At the DFT-PBEsol level, tetragonal ordered Ta0.5Nb0.5SiC2 (P-42m) shows a calculated band gap of 0.00 eV.

At the DFT-PBE level, the (11-20) surface of ZrWC (P3m1) (7.8 Å film) shows a work function of 3.29 eV.

According to DFT-PBEsol, the orthorhombic NbMo (100) surface (Cmmm) (4.8 Å film) has a work function of 3.51 eV.

According to DFT-PBE, a (001) film of NiCu4 (about 11 Å thick ({311} on the underlying cubic axes), with Ag for the outermost Cu) has a mean distance to the nearest neighbour of 2.522 Å, a height between the outermost atoms of 10.22 Å and a distance from a replaced site to the nearest atom of the rest of the film of 2.634 Å.